{"formula": "alpha-Si3N4", "case": "zinc incorporated on the silicon sublattice (Zn_Si) (site 1 of 2), substituted fraction x = 1/12", "xc": "HSE06", "remark": "doubtful: it includes the strain energy of another functional's geometry", "substitution energy [eV]": 7.3}
{"formula": "monoclinic Ga5AlNP5", "sg": "Pm", "case": "indium incorporated on the gallium sublattice (In_Ga) (site 4 of 5), substituted fraction x = 1/10", "xc": "LDA", "remark": "doubtful: it includes the strain energy of another functional's geometry", "substitution energy [eV]": 0.5}
{"formula": "CuAsTe3", "sg": "P21", "case": "Bi substituting for As, 1 in 8", "xc": "SevenNet-l3i5 (machine-learned potential)", "remark": "doubtful", "substitution energy [eV]": -0.6}
{"formula": "tetragonal PdNiZn5", "sg": "P4/mmm", "case": "iron incorporated on the nickel sublattice (Fe_Ni), substituted fraction x = 1/4", "xc": "PBEsol", "substitution energy [eV]": 1.2}
{"formula": "TiNb2", "sg": "I4/mmm", "case": "Zr substituting for Ti, 1 in 9", "xc": "r²SCAN", "substitution energy [eV]": 0.1}
{"formula": "tetragonal In7P5As2", "sg": "I-4m2", "case": "germanium incorporated on the indium sublattice (Ge_In) (site 2 of 4), substituted fraction x = 1/14", "xc": "r²SCAN", "remark": "doubtful", "substitution energy [eV]": 1.4}
{"formula": "hexagonal YCuSi", "sg": "P6_3/mmc", "case": "lanthanum incorporated on the yttrium sublattice (La_Y), substituted fraction x = 1/8", "xc": "PBEsol", "substitution energy [eV]": 0.5}
{"formula": "Cu3Au-type TiPt3", "case": "palladium incorporated on the titanium sublattice (Pd_Ti), substituted fraction x = 1/8", "xc": "r²SCAN", "substitution energy [eV]": 2.7}